With r²SCAN on r²SCAN+rVV10 geometries, we obtain for a Ru atom (bonded to 4 C, and to 4 Mo of the surface) of intact adsorbed RuCp2 on Mo(110) (clean surface) (coverage 0.89 per nm²) (remark: partly dissociated, with a bond stretched by over 18%) a Ru Bader charge (ground state) of -0.11 e, an atoms-in-molecules (AIM) charge on Ru with the core vacancy present and its charge counted of -0.34 e and an increase in the adsorbate's Bader electron population with the core hole (an overestimate of the charge transfer) of 1.09.
With HSE06-D3(BJ)//r²SCAN+rVV10, we obtain for the reaction H* + H* → H2(g) (recombinative desorption) at the two atoms of one dimer (Si-H and Si-H) on H-covered Si(001)-2×1, with one Ga atom just under the site (2.36 nm² cell) (remark: not checked against measurements) a desorption energy E_des (gaseous product) of 0.07 eV.
Calculations on the breaking of the Si-O bond in a cluster model of SiO2, Si(OSiH3)(OH)2-OSiH3, on reaction with HF in the aqueous phase (1 further explicit water, etchant at 1 mol/L, associative path) with PBE0-D3(BJ)/SMD//B3LYP-D4 (remark: this method missed its lab check) yield a ΔGRC relative to isolated reactants (T = 25 °C) of 17.7 kJ/mol, a free energy of TS1 with respect to the isolated reactants at 25 °C (Si–F formation with 2 H transfers) of 82.7 kJ/mol, a relative free energy ΔG of the adduct IM1 at 25 °C (separated reactants taken as zero) of 30.5 kJ/mol, a Gibbs energy ΔG at 25 °C of transition state 2 (2 hydrogen transfers) referenced to infinitely separated reactants of 70.4 kJ/mol, a Gibbs energy ΔG of the 2nd intermediate (addition complex) relative to the infinitely separated reactants at 25 °C of 45.8 kJ/mol and a product-complex free energy at 25 °C, referenced to the free reactants of 11.3 kJ/mol.
With r²SCAN, we obtain for the hcp Ru(0001) / 4 atomic planes of fcc Rh(111) / hcp Ru(0001) junction (listed from the bottom up, strained by up to 0.4%, close-packed rows parallel) (remark: this method missed its lab check; an idealized interface; it has moments that may be an artifact) a thermodynamic work of adhesion, Rh/upper Ru interface of 5.12 J m-2.